{"compound": "PdIn2", "space_group": "Fm-3m, cubic", "method": "r2SCAN", "ΔE (rutile) [meV per atom]": 181}
{"compound": "PdGa2", "space_group": "Fm-3m, cubic", "method": "r2SCAN", "ΔE (rutile) [meV per atom]": 188}